DFT results

r²SCAN predicts that MnGe53 (manganese germanide) (space group F-43m) has a volume of 22.9 Å³/atom.

r2SCAN+D4 gives Nb5Se2 (space group I4/mmm) a volume of 19.0 Å³/atom.